First-principles data

Experiment gives GaSb (zincblende, F-43m) a work function of 4.76 eV.
Task: estimate the LDA result for the (0001) GaSb surface (R-3m, rhombohedral) (t_film = 14.2 Å).
Answer: WF 4.96 eV

Task: estimate the LDA result for the (10-10) V3Ag2S6Te surface (P-62m, hexagonal) (t_film = 9.4 Å).
Answer: WF 4.90 eV

Q: What does r2SCAN give for the (11-20) surface of TiNbAlN (P-6m2) (4.5 Å film)?
A: The WF is 3.64 eV.

Task: estimate the r2SCAN+D3(BJ)-ATM result for the (10-10) surface of MgRh3In2 (P-3m1) (3.9 Å film).
Answer: WF 4.52 eV

Task: estimate the rev-vdW-DF2+SOC result for the (11-20) PtCoFe surface (P-6m2, hexagonal) (t_film = 4.1 Å).
Answer: WF 5.06 eV

Task: estimate the HSE06 result for a (110) film of Pd4AuCu (about 12 Å thick, with Li for the outermost Au).
Answer: WF 4.58 eV

Q: What does HSE06 give for the (1 0 0) PtCo2 surface (Pnma, orthorhombic) (t_film = 7.7 Å) (remark: doubtful: the cells may be in different spin or electronic states, so their differences needn't come from the stated change)?
A: The WF is 4.49 eV.

Q: What does HSE06 give for the (100) surface of Hf4NiGe (I422) (9.7 Å film)?
A: The WF is 2.94 eV.

Task: estimate the r2SCAN+rVV10+SOC result for the (1 1 0) Au4ScCa surface (P4/mmm, tetragonal) (t_film = 10.1 Å).
Answer: WF 3.79 eV

Q: What does r2SCAN give for the (0 1 0) Ag4Pd3 surface (Immm, orthorhombic) (t_film = 9.9 Å)?
A: The WF is 4.68 eV.

Task: estimate the PBEsol result for the (1 1 0) Ni2LiSi surface (Fm-3m, cubic) (t_film = 5.8 Å).
Answer: WF 4.07 eV

Task: estimate the r2SCAN+SOC result for the (1 0 0) AlCu2LaMg surface (I-4m2, tetragonal) (t_film = 8.3 Å).
Answer: WF 3.42 eV